Calculated properties

[HSE06 on r2SCAN geometries] chlorinated HfO₂(1̄11) (monoclinic) with 2.3 terminal Cl and 6.9 bridging Cl per square nanometre, recoil ejection of O from the surface, velocity given to the O atom at 50° from the outward normal, random unshadowed azimuth, O-Hf bonds to the surface: 3, 2.20 Å beneath the highest atom, 1.31 nm² cell, T = 0 K (remark: not checked against measurements): energy required to fully detach neutral O without re-optimisation of any atomic positions = 8.88 eV